## a single Cu adatom on Cu(100) with Si in a quarter of its top layer
r²SCAN+rVV10 results
remark: the added element's arrangement is assumed
nearest-neighbor Cu distance at the saddle point of the minimum-barrier hop: 2.28 Å
elevation above the unadsorbed surface's outermost atom at the activated state of the easiest hop: 1.83 Å
q_Bader at the saddle point of the easiest hop: 0.04 e
abs(ms) of the adatom from Hirshfeld partitioning, saddle point of the lowest-barrier hop: 0.00 μB